First-principles data

Q: What does HSE06 give for triclinic Mg2Be4SeS5 (space group P1, triclinic) (remark: doubtful: it includes the strain energy of another functional's geometry)?
A: The MgBe2Se3–MgBe2S3 mixing energy (Cc endmembers as reference) is 3.582 meV atom⁻¹.